First-principles data

[LAK] (110)-oriented perite BiPbO₂Cl surface, 10.2 Å thin film: EA = 2.63 eV
[HSE06] orthorhombic tritin tetroxide (Sn₃O₄) (#55), (100)-oriented surface, 10.9 Å thin film: EA = 4.05 eV
[r2SCAN+D3(BJ)] monoclinic ZrHfS₂Se₂ (#11), atomically thin sheet, 4-layer (remark: doubtful: the k-points may have missed a band edge, or a crossing of bands): EA = 5.19 eV
[PBEsol] (112̄0)-oriented rhombohedral CsICl₆ surface (#166), 10.0 Å thin film: EA = 5.07 eV
[r2SCAN+rVV10] monoclinic Sc₂STe₂ (#8), atomically thin sheet, 2-layer (remark: doubtful): EA = 4.99 eV
[HSE06] dicopper tin trisulfide (Cu₂SnS₃), (010)-oriented film, approximately 11 Å thick, indexed in the ordered unit cell, with Te on the outermost S sites (remark: doubtful): EA = 3.97 eV
[HSE12] ZrSe2Cl2 (C2/m), sheet, 2 layers: EA = 4.05 eV
[PBEsol] Sr4CaO5 (I4/m), (001) surface, 7.6 Å film: EA = 1.14 eV